{"formula": "hexagonal BeHfSi", "sg": "#194", "case": "(10-12)-oriented surface", "xc": "r2SCAN", "electron work function [eV]": 4.52}
{"formula": "rhombohedral Zr₄ScC₄O", "sg": "#160", "xc": "r2SCAN", "phonon-limited resistivity at 300 K along the most conductive direction (r2SCAN, with any spin-orbit correction) [micro-ohm cm]": 26.82}
{"formula": "orthorhombic AlMo₂Nb", "sg": "#65", "xc": "r2SCAN", "ratio of the second-largest to the largest principal plasma energy": 0.87, "fraction of incident solar radiation absorbed by a flat surface [%]": 35, "visible light transmittance of a film 10 nm thick [%]": 14, "Q_LSP (−ε′/ε″) at 633 nm": 0.10, "reflectivity at 633 nm [%]": 63, "polarised reflectance contrast ΔR at 633 nm [points]": 5}
{"formula": "monoclinic MgAg₂SiTe₄", "sg": "#7", "xc": "r2SCAN", "highest principal lattice thermal conductivity (LTC) at 300 K from an r2SCAN phonon BTE calculation [W/m·K]": 0.88}
{"formula": "monoclinic PdZn₄O₅", "sg": "#10", "xc": "r2SCAN", "theoretical band-gap energy [eV]": 0.48}
{"formula": "hexagonal SnGa₂In₆Ni₉", "sg": "#191", "xc": "r2SCAN", "magnetic moment per atom [μB/atom]": 0.00}
{"formula": "chalcopyrite BeCN₂", "sg": "#122", "xc": "MPB, on r²SCAN with the gap of HSE06", "min. wavelength for anomalous dispersion (negative β_2) in a waveguide [nm]": 415}
{"formula": "Ti3GeO", "sg": "Cmcm", "case": "spin-orbit: if heavy", "xc": "phonons alone in r²SCAN, at 300 K", "ρ_ph(300 K) from r2SCAN with any SOC correction [micro-ohm cm]": 47.56, "electronic mean free path ℓ at T = 300 K from r²SCAN, with any spin–orbit coupling correction included [nm]": 4.7}
{"formula": "monoclinic Y₂C₃N₆", "sg": "#12", "xc": "HSE06", "theoretical min. direct gap [eV]": 3.77}
{"formula": "rhombohedral BiLaO₃", "sg": "#148", "case": "(0001)-oriented surface", "xc": "r2SCAN", "ionization potential (IP) [eV]": 4.05}
{"formula": "NdAlO3", "sg": "R-3c", "xc": "r²SCAN+rVV10", "ΔE_f [eV/atom]": -3.67, "experiment": "formation enthalpy = -1794.1 kJ/mol (perovskite, 298 K)"}
{"formula": "tetragonal GaCuGeSiP₄", "sg": "#82", "case": "(211)-oriented surface", "xc": "r2SCAN", "specific surface energy [J/m^2]": 1.03}
{"formula": "trigonal Co₃CuAg₂O₆", "sg": "#164", "case": "temperature: 300", "xc": "r²SCAN+U", "c-axis lattice thermal conductivity at 300 K from the Boltzmann transport equation with r2SCAN+U [W/m·K]": 28.96}
{"formula": "rhombohedral Ni₂MgBaO₆", "sg": "#148", "case": "temperature: 300", "xc": "HSE06", "HSE06 lattice thermal conductivity κ_lat in the c direction at 300 K from the phonon Boltzmann equation [W/m·K]": 7.63}
{"formula": "rhombohedral Nb₂Ti₂LaLi₃O₁₂", "sg": "#146", "xc": "HSE06", "high-frequency dielectric constant ε_∞": 5.05, "lowest optical phonon frequency at Γ [cm^-1]": 71, "highest phonon frequency at Γ with the non-analytical term correction [cm^-1]": 870}
{"formula": "orthorhombic GaAuMg", "sg": "#62", "xc": "r2SCAN", "magnetic moment per atom [μB/atom]": 0.00}